Task: estimate the DFT-r2SCAN result for Hf6Nb2CrIn3 in Cmmm.
Answer: formation enthalpy -0.12 eV atom⁻¹

Q: What does r²SCAN+D3(BJ)-ATM give for ordered Ba$_{2}$In$_{0.5}$Ga$_{2.5}$Si in #44?
A: The formation enthalpy is -0.54 eV atom⁻¹.

Q: What does r²SCAN+D3(BJ) give for Sc$_{2}$ZnSnO$_{6}$ in #146?
A: The formation enthalpy is -2.81 eV atom⁻¹.

Task: estimate the DFT (LDA) result for Mn2Au3Cu in P4/mmm (remark: doubtful: it includes the strain energy of another functional's geometry).
Answer: formation enthalpy 0.13 eV atom⁻¹